Simulation summary

Q: What does r2SCAN+rVV10 give for the Ca(OH)2(0001)/IrO2(100) interface (remark: an idealized interface; this method failed its lab check)?
A: The inverse interface capacitance with relaxed ions is -5.3 m²/F and the added equivalent oxide thickness with relaxed ions is -1.8 Å.

Q: What does r2SCAN+rVV10 give for the Mg(OH)2(0001)/WSi2(001) interface (remark: an idealized interface; this method failed its lab check)?
A: The inverse interface capacitance with relaxed ions is 0.0 m²/F and the added equivalent oxide thickness with relaxed ions is 0.0 Å.

Q: What does r2SCAN+rVV10 give for the BaF2(111)/Cu(111) interface (remark: an idealized interface; this method failed its lab check)?
A: The inverse interface capacitance with relaxed ions is -1.1 m²/F and the added equivalent oxide thickness with relaxed ions is -0.4 Å.

Q: What does r2SCAN+rVV10 give for the cubic ZrO2(111)/single-layer MoTe2 interface (remark: it rests on a soft mode; an idealized interface; this method failed its lab check)?
A: The inverse interface capacitance with relaxed ions is 4.8 m²/F and the added equivalent oxide thickness with relaxed ions is 1.7 Å.

Task: estimate the r2SCAN+rVV10 result for the SrHfO3(101)/Ru(10-10) interface (remark: an idealized interface; this method failed its lab check).
Answer: inverse interface capacitance with relaxed ions 0.6 m²/F and added equivalent oxide thickness with relaxed ions 0.2 Å

Task: estimate the r2SCAN+rVV10 result for the La2Hf2O7(110)/Pd(110) interface (remark: an idealized interface; this method failed its lab check).
Answer: inverse interface capacitance with relaxed ions 3.1 m²/F and added equivalent oxide thickness with relaxed ions 1.1 Å

Task: estimate the r2SCAN+rVV10 result for Pnma SrHfO3(010) on Fm-3m Au(100) (remark: an idealized interface; this method failed its lab check).
Answer: inverse interface capacitance with relaxed ions 0.0 m²/F and added equivalent oxide thickness with relaxed ions 0.0 Å

Q: What does r2SCAN+rVV10 give for the CaF2(110)/RuO2(100) interface (remark: an idealized interface; this method failed its lab check)?
A: The inverse interface capacitance with relaxed ions is 3.9 m²/F and the added equivalent oxide thickness with relaxed ions is 1.3 Å.

Q: What does r2SCAN+rVV10 give for the Si2N2O(010)/phosphorene interface, which rearranged (remark: an idealized interface; this method failed its lab check)?
A: The inverse interface capacitance with relaxed ions is -1.5 m²/F and the added equivalent oxide thickness with relaxed ions is -0.5 Å.

Q: What does r2SCAN+rVV10 give for the triclinic HfZrO4(001)/Nb(100) interface (remark: an idealized interface; this method failed its lab check)?
A: The inverse interface capacitance with relaxed ions is -1.4 m²/F and the added equivalent oxide thickness with relaxed ions is -0.5 Å.

Task: estimate the r2SCAN+rVV10 result for the LaOF(001)/HfN(100) interface (remark: an idealized interface; this method failed its lab check).
Answer: inverse interface capacitance with relaxed ions -0.1 m²/F and added equivalent oxide thickness with relaxed ions 0.0 Å

Task: estimate the r2SCAN+rVV10 result for the BaZrO3(100) (distorted by relaxation)/Pd(100) interface (remark: it rests on a soft mode; an idealized interface; this method failed its lab check).
Answer: inverse interface capacitance with relaxed ions 0.3 m²/F and added equivalent oxide thickness with relaxed ions 0.1 Å

Q: What does r2SCAN+rVV10 give for Pnma SrZrO3(010) on P-6m2 WN(10-10) (remark: it rests on a soft mode; an idealized interface; this method failed its lab check)?
A: The inverse interface capacitance with relaxed ions is 1.5 m²/F and the added equivalent oxide thickness with relaxed ions is 0.5 Å.

Task: estimate the r2SCAN+rVV10 result for the cubic HfO2(111) (distorted by relaxation)/δ-NbN(100) interface (remark: it rests on a soft mode; an idealized interface; this method failed its lab check).
Answer: inverse interface capacitance with relaxed ions -2.0 m²/F and added equivalent oxide thickness with relaxed ions -0.7 Å

Q: What does r2SCAN+rVV10 give for the cubic C(100)/Ru(10-11) interface (remark: carriers leaked into the film; an idealized interface; this method failed its lab check)?
A: The inverse interface capacitance with relaxed ions is -2.6 m²/F and the added equivalent oxide thickness with relaxed ions is -0.9 Å.

Task: estimate the r2SCAN+rVV10 result for the SiO2(001) (P41212)/Ta(100) interface (remark: an idealized interface; this method failed its lab check).
Answer: inverse interface capacitance with relaxed ions -2.3 m²/F and added equivalent oxide thickness with relaxed ions -0.8 Å

Task: estimate the r2SCAN+rVV10 result for the tetragonal ZrO2(001)/Nb(100) interface (remark: an idealized interface; this method failed its lab check).
Answer: inverse interface capacitance with relaxed ions -0.7 m²/F and added equivalent oxide thickness with relaxed ions -0.2 Å

Q: What does r2SCAN+rVV10 give for the CaZrO3(100)/single-layer MoS2 interface (remark: an idealized interface; this method failed its lab check)?
A: The inverse interface capacitance with relaxed ions is 5.9 m²/F and the added equivalent oxide thickness with relaxed ions is 2.0 Å.

Q: What does r2SCAN+rVV10 give for the tetragonal HfO2(101)/Pt(111) interface, which rearranged (remark: it rests on a soft mode; an idealized interface; this method failed its lab check)?
A: The inverse interface capacitance with relaxed ions is 0.6 m²/F and the added equivalent oxide thickness with relaxed ions is 0.2 Å.

Task: estimate the r2SCAN+rVV10 result for the Lu2O3(110)/Ag(110) interface (remark: an idealized interface; this method failed its lab check).
Answer: inverse interface capacitance with relaxed ions 0.9 m²/F and added equivalent oxide thickness with relaxed ions 0.3 Å

Q: What does r2SCAN+rVV10 give for the rhombohedral LaAlO3(11-20) (distorted by relaxation)/RuAl(110) interface (remark: an idealized interface; this method failed its lab check)?
A: The inverse interface capacitance with relaxed ions is 0.4 m²/F and the added equivalent oxide thickness with relaxed ions is 0.1 Å.

Task: estimate the r2SCAN+rVV10 result for the SiC2N4(111) (distorted by relaxation)/hexagonal Co(10-10) interface (remark: an idealized interface; this method failed its lab check).
Answer: inverse interface capacitance with relaxed ions -1.7 m²/F and added equivalent oxide thickness with relaxed ions -0.6 Å

Q: What does r2SCAN+rVV10 give for the hexagonal Si3N4(0001)/WSi2(110) interface (remark: an idealized interface; this method failed its lab check)?
A: The inverse interface capacitance with relaxed ions is -0.2 m²/F and the added equivalent oxide thickness with relaxed ions is -0.1 Å.

Q: What does r2SCAN+rVV10 give for the rhombohedral Al2O3(0001)/NiAl(111) interface, which rearranged (remark: an idealized interface; this method failed its lab check)?
A: The inverse interface capacitance with relaxed ions is -2.5 m²/F and the added equivalent oxide thickness with relaxed ions is -0.9 Å.